Simulation summary

GaBiO4 (P3_121), (0001) biaxial strain, ε = -3% | HSE06@PBE | calculated band gap 2.26 eV
Ni2CuSn (Fm-3m), under uniaxial strain of +2.4% in the [111] direction | SCAN | calculated band gap 0.00 eV
SrGaGeH (P3m1), on the lattice of CaGaGeH | DFT-PBE | calculated band gap 0.52 eV
TaSbO5 (I4mm), at 5 GPa | DFT-PBE | calculated band gap 2.20 eV
HfTi (Cmmm) | MS2 | calculated band gap 0.00 eV
ScGa2AlO6 (R3) | GW (G₀W₀@PBEsol) | calculated band gap 6.12 eV
VNi3GeSi3 (Pm) | DFT (LDA) | calculated band gap 0.00 eV
Mn2PdZn (P4/mmm) | DFT-r2SCAN (remark: not the ground state) | calculated band gap 0.00 eV
FePd (P63/mmc) | DFT-r2SCAN | calculated band gap 0.00 eV
HfGeTiSiO8 (I-4m2), under an applied pressure of 20 GPa | DFT-HSE06 | calculated band gap 3.65 eV